- B<sub>3</sub>N<sub>2</sub>P (Cm, No. 8): PBEsol shortest distance from B to its first shell of neighbours 1.543 Å, longest distance from B to its first shell of neighbours 1.675 Å
- Ga<sub>3</sub>Al<sub>2</sub>BN<sub>6</sub> (Cm, No. 8): PBEsol shortest distance from B to its first shell of neighbours 1.610 Å, longest distance from B to its first shell of neighbours 1.781 Å
- MnFeB2 (P21/m): PBEsol shortest distance from B to its first shell of neighbours 1.793 Å, longest distance from B to its first shell of neighbours 1.796 Å